amorphous 2:3:1 indium-gallium-zinc oxide, nearest metal to an H on metal at an O vacancy holding one H (charge -1; with two electrons trapped on metals) by LAK on r²SCAN geometries (remark: such values missed their lab check, which had only other elements; a learned potential made the glass; most sites are probably less stable than at charge +1) => ¹¹⁵In C_Q magnitude (mean of 5 In sites) 326 MHz, smallest absolute ¹¹⁵In quadrupole coupling constant C_Q among 5 sites where the atom is In 189 MHz, upper end of the range of ¹¹⁵In C_Q magnitudes at 5 indium sites 443 MHz, variability (1 SD) in the magnitude of the ¹¹⁵In QCC (C_Q) across 5 In-occupied sites 93 MHz
low-density non-crystalline InGaZnO₄ (mass density 4.75 g/cm³), O atom (neighbours Ga at 1.91 Å (which has 4 O), Zn at 2.02 Å (4 O), In at 2.18 Å (4 O), In at 2.21 Å (5 O); 3.13 Å from the defect) at an O vacancy with one H 3.1 Å away (charge 0; as H on metal; the missing O was bonded to 1 In, 1 Ga and 1 Zn; the metals nearest to the vacant site are In at 1.7 Å, Zn at 2.2 Å, Zn at 3.2 Å, In at 3.4 Å and Ga at 3.4 Å) by HSE06 on r²SCAN geometries (remark: a learned potential made the glass; this form is never the stable one in HSE06) => s-projected atomic spin population (PAW sphere) 0.007 electrons, l = 1 projected spin population in the atom's PAW augmentation sphere 0.054 electrons
La₂O₃ (amorphous), reaction La-O + HBr → La-Br + H-O of one molecule with one La-O bond, one reaction site selected for a low transition state, bond length 2.53 Å, 6 O on the attacked La, 4 La on the leaving O, angles to that bond at O of 98°, 106° and 139° by rev-vdW-DF2 on r²SCAN+rVV10 geometries (remark: the same calculation in r2SCAN+rVV10 missed its lab check on reaction energies; a learned potential made the glass; other bonds change too; the search is unsure in glasses with a metal; the molecule falls apart with no barrier; the attacked bond doesn't fully break; includes a lasting rearrangement of the glass) => ΔrE relative to the infinitely separated molecule and glass, negative if exoergic -2.31 eV
Si3Ge (P-4m2) with Tl on 4.17% of the Si sites (1.5×10²¹ cm⁻³), ordered alloy, periodic array of neutral dopants, site beside 2 Si and 2 Ge, at the undoped r2SCAN lattice, site symmetry mm2, no spin-orbit coupling by r2SCAN (remark: not checked against measurements; another form is close in energy, and other methods may prefer it) => shift on doping of the fourth-lowest level into which the valence band edge splits 0.372 eV, spectral weight of the fourth-lowest level into which the valence band edge splits 38 %
hydroxylated wurtzite ZnO(10-10), with 3.0 terminal OH, 3.0 bridging OH and 3.0 H2O per nm², Mg atom (in C5H5Mg; bonded to 5 C, and to 3 O of the surface) of the adsorbed product of the step O-H* + MgCp2 → O-Mg(C5H5)* + CpH, coverage 0.75 per nm² by r²SCAN ΔSCF on r²SCAN+rVV10 geometries (remark: not checked against measurements; the product may have lower forms) => core-level shift ΔEB of Mg 2p3/2 referenced to Mg bonded to 10 C in isolated Cp2Mg molecules -1.85 eV, initial-state part of the Mg 2p3/2 shift (relative to Mg bonded to 10 C in gaseous MgCp2) -1.06 eV, final-state (screening) part of the Mg 2p3/2 shift (relative to Mg bonded to 10 C in gaseous MgCp2) -0.79 eV
zinc-blende InP, Sn_In-V_P complex, charge +1, spin 1/2, about Cs symmetry, nucleus: In with 4 P at 2.55 to 2.57 Å, 7.22 Å from the atom with the most spin by r²SCAN on HSE06 geometries (remark: this charge is never the stable one; rough, as it's sensitive to the k-mesh; the isotropic part lacks core polarization; in a test radical the isotropic part was over 25% off the all-electron value) => indium-115 isotropic HFC constant 55.5 MHz, anisotropic ¹¹⁵In hyperfine interaction constant b (A∥ = a + 2b) 2.68 MHz
germanium vacancy (V_Ge) in the vicinity of the Ge(001)-SiO₂ interface, 0.8 Å into the Ge from interface 1, at a site bonded to 2 Ge + 2 O, Fermi level at the VBM of Ge, against Ge by HISS (remark: one site in one model; a nearby site is lower; a lower state of another sort isn't counted; includes a wider rearrangement of the stack; not converged with the cell's size; not checked against measurements) => E_form(q = -2) 4.13 eV
amorphous In-Ga-Zn oxide (In:Ga:Zn = 5:1:3), In atom (neighbours O at 2.05, 2.11, 2.15 and 2.18 Å; H at 1.77 Å; nearest metal Zn at 3.18 Å; 1.77 Å from the defect) at interstitial H (charge -1; as H on metal; nearest metals In at 1.8 Å, In at 2.0 Å, Zn at 2.5 Å, Zn at 2.7 Å and In at 2.9 Å) by r²SCAN ΔSCF (remark: not checked against measurements; a learned potential made the glass; usually not the lowest form at this charge; without the cell's charged background, about 0.2 eV higher per unit of positive charge) => indium 3d core-level binding energy minus its mean value in the film without defects -0.49 eV
one Br atom on suspended graphene containing a double vacancy with its 4 rim C atoms replaced by N, TS geometry for crossing the membrane by r²SCAN+rVV10 => harmonic frequency of the adsorbate's highest mode (frozen substrate) 281 cm^-1, 2nd highest guest harmonic frequency in the rigid-sheet approximation 201 cm^-1
o-HfO₂ (Pca2₁), C_O-La_Hf complex, q = +1, 4-coordinate O site, point group C1 by RPBE at r²SCAN's lattice => average distance between the defect C atom and 2 neighboring O atoms 1.514 Å
gaseous GaMe2(iBu), name: isobutyldimethylgallium by G0W0@ωB97X-D3(BJ)//ωB97X-D3(BJ) => binding energy of the occupied level numbered 1 from the HOMO, degenerate sets counted once 9.2 eV
3-atom Pd cluster on θ-TaN(0001) terminated by one monolayer of NH in the next N positions, adsorbed without reacting with the surface by r²SCAN+rVV10 (remark: this method missed its lab check; the program warned about an electronic state; the slab's magnetism may be an artefact; an idealized termination; the flat form isn't level) => energy difference between heaped or upright and flat-lying structures (former minus latter) -0.33 eV
MgZnO2 (Pmc21), interstitial Mo, an ordered alloy by r²SCAN with HSE06 band edges (remark: a lower state may be missing; an unsure finite-size correction; a charge may not be stable) => zero-phonon line for electron capture in charge state +3 1.96 eV, structural relaxation energy after a defect of charge +3 captures an electron 1.01 eV, classical nonradiative multiphonon (NMP) barrier for electron capture in charge state +3 0.22 eV
HfO₂ (polar orthorhombic Pca2₁) doped with Be on 3.12% of the cation sublattice and charge-balanced by vacancies on 1.56% of O sites, (111) thin film, +2% epitaxial strain, one Hf₃₁BeO₆₃ SQS supercell, lowest unconstrained path found for ferroelectric switching of 32 f.u. by PBEsol (remark: not checked against measurements) => switching barrier Eb 33.2 meV per formula unit
the reaction O2* → 2 O* on Ru(0001) precovered with 5.9 Cl per nm², 1.02 nm² cell by RPBE//rev-vdW-DF2 (remark: not checked against measurements) => reaction energy with each species adsorbed separately -3.21 eV
single Au atom on freestanding pristine monolayer ZrS₂ in the 1T phase by RPBE on r²SCAN+rVV10 geometries (remark: not checked against measurements) => energy barrier for passing through the monolayer from its lowest-energy site 2.09 eV
Cl on O's site in amorphous In-Ga oxide (In:Ga = 2:1), mean over sites by HSE06 (relaxed in HSE06) (remark: a learned potential made the glass; not checked against measurements; a lower hop is often missed; one hop doesn't show how mobile it is) => lowest Em for one Cl hop, q = +1 1.64 eV
cubic Y₂O₃, N_O-Si_Y complex, +3 charge state, spin-1/2, at the Y site with 6 O neighbors at an average distance of 2.28 Å, near-C1 symmetry by PBEsol on HSE06 geometries => summed spin population Σρ(N) 0.67 electrons, summed spin population Σρ(O) 0.31 electrons, summed spin population Σρ(Si) 0.00 electrons, summed spin population Σρ(Y) 0.01 electrons
a Ga dangling bond (backed by three As) near the interface of HfO2 on GaAs(110), 1.0 Å into the GaAs from interface 1, the upper (110) face of GaAs against HfO2, total charge +1, reaction: Ga-H → bare Ga + H in a nearby bond by r2SCAN (remark: one path at one site in one model; the bonds that change differ from those named; not checked against measurements) => reverse activation energy 0.25 eV
OH on Se's site in free-standing monolayer SnSe (puckered) by dielectric-dependent range-separated hybrid r²SCAN (remark: such values missed their lab check) => (1+/1−) thermodynamic transition level above the valence band edge 1.36 eV, (1+/1−) thermodynamic transition level below the conduction band edge 0.83 eV, Fermi-level position of the +1/-1 charge-state transition, with the vacuum level as zero -3.72 eV
diamond-cubic Ge, Bi_Ge-C_Ge complex, total spin moment of 0 μB in the +1 charge state and 1 μB in the 0 charge state by HISS (remark: from an extrapolated curve; such barriers missed their lab check, and real ones can be far lower) => classical electron capture barrier at charge +1 from the configuration coordinate diagram 0.06 eV, activation barrier for capture of an electron at charge +1, Marcus model 0.00 eV, classical activation energy for hole capture at charge 0, from the CC diagram 0.00 eV, Marcus hole-capture barrier, q = 0 0.02 eV
amorphous In-Ga-Zn oxide (In:Ga:Zn = 1:3:2), Ga atom (bonded to 4 O; 3.80 Å from the defect) at an O vacancy holding two H (charge +2; as one H on metal and a hydroxyl; the missing O was bonded to 2 Ga and 2 Zn; nearest metals Zn at 1.5 Å, Ga at 1.9 Å, Zn at 2.2 Å, Ga at 2.3 Å and Ga at 3.3 Å) by HSE06 on r²SCAN geometries (remark: such values missed their lab check; a learned potential made the glass) => ⁷¹Ga QCC (C_Q) -19.1 MHz
Zr(NMe2)4 adsorbed on fluorinated bixbyite In2O3(111), with 3.4 bridging F per nm², coverage 0.56 per nm², intact by ωB97M-V//r²SCAN+rVV10 (remark: not checked against measurements; a bond of the surface opens) => energy of adsorption, negative when adsorption is favorable -3.30 eV
PH₃ on alpha-cristobalite SiO₂(101) bearing 4.9 surface NH₂ groups per nm², molecular adsorption, coverage 0.61 nm⁻² by HSE06-D3//r²SCAN+rVV10 (remark: not checked against measurements; the surface is metastable, as it has a lower form) => energy of adsorption, negative when adsorption is favorable -0.35 eV